First-principles data

compound; space group; theory; remark; result
Ba2TiSe3S; Immm; HSE06 with spin–orbit coupling; -; "intrinsic σ/τ along c at room temperature 0.0010 ×10¹⁸ per Ω m s; intrinsic σ/τ along c at 600 K 0.070 ×10¹⁸ per Ω m s; intrinsic σ/τ along c at 900 K 0.32 ×10¹⁸ per Ω m s"
BaCuN; C2/c; r2SCAN with spin–orbit coupling; The undoped crystal's own electrons and holes change the coefficient by 10 μV/K or more up to 10²⁰ per cm³ at 300 K, up to 10²⁰ at 600 K and up to 10²¹ at 900 K, and the second set's often at heavier doping and lower temperature too. Those values, of which some even have their sign reversed, hang on the gap, and on giving electrons and holes the same relaxation time. r2SCAN can close a real gap. HSE06 gives these bands a gap of 0.55 eV; "intrinsic conductivity normalised by the relaxation time τ at room temperature 1.8 ×10¹⁸ per Ω m s; intrinsic conductivity normalised by the relaxation time τ at 600 K 4.1 ×10¹⁸ per Ω m s; intrinsic conductivity normalised by the relaxation time τ at 900 K 6.9 ×10¹⁸ per Ω m s"
InSbSe; Cm; HSE06 with spin–orbit coupling; -; intrinsic conductivity normalised by the relaxation time τ at 900 K 0.00065 ×10¹⁸ per Ω m s
BaLaCuTe2Se; Cmcm; r2SCAN with spin–orbit coupling; The undoped crystal's own electrons and holes change the coefficient by 10 μV/K or more up to 10¹⁸ per cm³ at 900 K, and the second set's often at heavier doping and lower temperature too. Those values hang on the gap, and on giving electrons and holes the same relaxation time. r2SCAN usually makes a gap too narrow. HSE06 gives these bands a gap of 1.22 eV; "intrinsic conductivity normalised by the relaxation time τ at 600 K 0.00049 ×10¹⁸ per Ω m s; intrinsic conductivity normalised by the relaxation time τ at 900 K 0.018 ×10¹⁸ per Ω m s"
Y3CuGeSe7; P63; r2SCAN with spin–orbit coupling; -; "conductivity-to-relaxation-time ratio (undoped, a direction, 900 K) 0.00086 ×10¹⁸ per Ω m s; intrinsic σ/τ along c at 900 K 0.0015 ×10¹⁸ per Ω m s"
AgCuGa2Te2Se2; C2; r2SCAN with spin–orbit coupling; The undoped crystal's own electrons and holes change the coefficient by 10 μV/K or more up to 10¹⁸ per cm³ at 600 K and up to 10¹⁹ at 900 K, and the second set's often at heavier doping and lower temperature too. Those values, of which some even have their sign reversed, hang on the gap, and on giving electrons and holes the same relaxation time. r2SCAN usually makes a gap too narrow. HSE06 gives these bands a gap of 1.07 eV; "intrinsic conductivity per unit relaxation time (σ/τ) along the best-conducting principal axis at room temperature 5.5e-05 ×10¹⁸ per Ω m s; intrinsic conductivity per unit relaxation time (σ/τ) along the best-conducting principal axis at T = 600 K 0.023 ×10¹⁸ per Ω m s; intrinsic conductivity per unit relaxation time (σ/τ) along the best-conducting principal axis at T = 900 K 0.22 ×10¹⁸ per Ω m s; σ/τ (no doping, second principal direction, T = 300 K) 5.1e-05 ×10¹⁸ per Ω m s; σ/τ (no doping, second principal direction, T = 600 K) 0.022 ×10¹⁸ per Ω m s; σ/τ (no doping, second principal direction, T = 900 K) 0.21 ×10¹⁸ per Ω m s"
AuSbO3; C2/m; r2SCAN with spin–orbit coupling; The undoped crystal's own electrons and holes change the coefficient by 10 μV/K or more up to 10²⁰ per cm³ at 300 K, up to 10²⁰ at 600 K and up to 10²¹ at 900 K, and the second set's often at heavier doping and lower temperature too. Those values, of which some even have their sign reversed, hang on the overlap, and on giving electrons and holes the same relaxation time. r2SCAN can close a real gap. HSE06 gives these bands a gap of 0.44 eV; "intrinsic conductivity per unit relaxation time (σ/τ) along the best-conducting principal axis at room temperature 5.3 ×10¹⁸ per Ω m s; intrinsic conductivity per unit relaxation time (σ/τ) along the best-conducting principal axis at T = 600 K 9.2 ×10¹⁸ per Ω m s; intrinsic conductivity per unit relaxation time (σ/τ) along the best-conducting principal axis at T = 900 K 13 ×10¹⁸ per Ω m s; σ/τ (no doping, second principal direction, T = 300 K) 3.9 ×10¹⁸ per Ω m s; σ/τ (no doping, second principal direction, T = 600 K) 7.1 ×10¹⁸ per Ω m s; σ/τ (no doping, second principal direction, T = 900 K) 10 ×10¹⁸ per Ω m s"
SnTaO3; C2; HSE06 with spin–orbit coupling; -; "smallest principal value of intrinsic σ/τ at room temperature 0.018 ×10¹⁸ per Ω m s; smallest principal value of intrinsic σ/τ at 600 K 0.054 ×10¹⁸ per Ω m s; smallest principal value of intrinsic σ/τ at 900 K 0.091 ×10¹⁸ per Ω m s"
ErB2C2; P4/mbm; hybrid DFT (HSE06); -; "conductivity-to-relaxation-time ratio (undoped, a direction, 300 K) 640 ×10¹⁸ per Ω m s; conductivity-to-relaxation-time ratio (undoped, a direction, 600 K) 640 ×10¹⁸ per Ω m s; conductivity-to-relaxation-time ratio (undoped, a direction, 900 K) 640 ×10¹⁸ per Ω m s; intrinsic σ/τ along c at room temperature 640 ×10¹⁸ per Ω m s; intrinsic σ/τ along c at 600 K 630 ×10¹⁸ per Ω m s; intrinsic σ/τ along c at 900 K 620 ×10¹⁸ per Ω m s"
BaRu2Ge2; Fddd; r2SCAN with spin–orbit coupling; The undoped crystal's own electrons and holes change the coefficient by 10 μV/K or more up to 10²¹ per cm³ at 300 K, up to 10²¹ at 600 K and up to 10²¹ at 900 K, and the second set's often at heavier doping and lower temperature too. Those values hang on the overlap, and on giving electrons and holes the same relaxation time. HSE06 gives these bands no gap; "intrinsic conductivity normalised by the relaxation time τ at room temperature 57 ×10¹⁸ per Ω m s; intrinsic conductivity normalised by the relaxation time τ at 600 K 62 ×10¹⁸ per Ω m s; intrinsic conductivity normalised by the relaxation time τ at 900 K 70 ×10¹⁸ per Ω m s"
BaZnZr2N4; Cmcm; r2SCAN with spin–orbit coupling; The undoped crystal's own electrons and holes change the coefficient by 10 μV/K or more up to 10¹⁹ per cm³ at 900 K, and the second set's often at heavier doping and lower temperature too. Those values hang on the gap, and on giving electrons and holes the same relaxation time. r2SCAN usually makes a gap too narrow. HSE06 gives these bands a gap of 1.49 eV; "conductivity-to-relaxation-time ratio (undoped, a direction, 600 K) 0.0022 ×10¹⁸ per Ω m s; conductivity-to-relaxation-time ratio (undoped, a direction, 900 K) 0.076 ×10¹⁸ per Ω m s; ratio of b-axis electrical conductivity to relaxation time at 600 K without doping 0.00086 ×10¹⁸ per Ω m s; ratio of b-axis electrical conductivity to relaxation time at 900 K without doping 0.027 ×10¹⁸ per Ω m s; intrinsic σ/τ along c at 600 K 0.00078 ×10¹⁸ per Ω m s; intrinsic σ/τ along c at 900 K 0.023 ×10¹⁸ per Ω m s"
AgHg2BS4; Pmn21; HSE06 with spin–orbit coupling; -; intrinsic conductivity normalised by the relaxation time τ at 900 K 0.00028 ×10¹⁸ per Ω m s